Computed values

orthorhombic PdGe was studied in revTPSS, where its net spin moment equals 0.0 μB/atom. Within band alignment in G0W0 (on r2SCAN's bands), AlKTe₂ (110) [#140] (remark: about 2.2 eV more on a face of like energy) is found to have an ionisation potential of the most stable crystal face from one-shot GW of 4.41 eV and an E_vac − E_CBM (G_0W_0) of 1.33 eV. Within r2SCAN+rVV10, PtGa₃N₂₀O₅₆ (111) [#5] (remark: perhaps lowered by a distortion) is found to have a surface energy of 0.2 J/m². Within HSE06, Ir₂Ti₆NiSr₇O₂₄ [#1] is found to have a net spin moment of 0.0 μB/atom.